First-principles data

1. RuAl2 (I4/mmm, no. 139), Na_Ru center, 1/9 substitution: r2SCAN+rVV10 ΔE_sub 4.5 eV
2. (110) NbFeIrAl surface (F-43m, no. 216), 6.4 Å slab: HISS net magnetic moment μ 0.4 μB per atom
3. Pb2SnSeTe2 (P3m1): PBEsol (remark: without LO-TO splitting) highest optical phonon frequency at Γ 133 cm-1
4. Ti5WRu6, (001) film, about 13 Å thick ({110} on the underlying cubic axes), with Rh for the outermost Ru: HSE06 work function φ 4.7 eV
5. Pd3Ni2 (C2/c), (110) surface, 8.2 Å film: r²SCAN average distance from each atom to its closest neighbor 2.497 angstrom, distance between the top and bottom atomic planes of the slab 7.198 angstrom, minimum atomic pair distance r_min 2.347 angstrom
6. L21 HfCu2Al: AM05 density of states within about 0.4 eV of the Fermi energy 0.302 states/eV per atom
7. FeRh2S4 (I41/amd), neutral Rh vacancy, 28-atom cell, from the pure elements: r2SCAN+SOC (remark: doubtful: it includes the strain energy of another functional's geometry) ΔEf 1.7 eV
8. (110) YAg2Al surface (Fm-3m, no. 225), 7.1 Å slab: r²SCAN density of states within about 0.2 eV of the Fermi energy 0.536 states/eV per atom
9. CsBiSTe (R3m, no. 160): PET-OMat-S (machine-learned potential) volume 36 Å³ per atom
10. Ba2Zr6O13 (C2/m): r2SCAN+rVV10 density of states within about 0.4 eV of the Fermi energy 0.161 states/eV per atom
11. Au3Cu2Ge (P4/mmm, no. 123), Pb_Ge center, 1/4 substitution: r2SCAN-L (remark: doubtful: it includes the strain energy of another functional's geometry) ΔE_sub -0.3 eV
12. (001) IrNiO4 surface (P2/c, no. 13), 10.0 Å slab: PET-OMat-S (machine-learned potential) surface energy 1.2 J/m²
13. HfNb2WN4 (P-6m2, no. 187): PET-OMat-S (machine-learned potential) Voigt–Reuss–Hill shear modulus 160.6 GPa, Young's modulus (Voigt–Reuss–Hill average) 412.8 GPa, elastic constant C11 530.2 GPa, elastic constant C12 220.2 GPa, elastic constant C13 208.4 GPa, elastic constant C33 545.6 GPa
14. K2NiF4-type dicalcium germanate: PBEsol0 calculated band gap 5.8 eV
15. In4Sn4Bi3Sb (P-43m, no. 215): PET-OMat-S (machine-learned potential) K0 34 GPa
16. (10-10) Ca2Pd6As3 surface (P-62m, no. 189), 12.6 Å slab: HSE06 calculated band gap 0.0 eV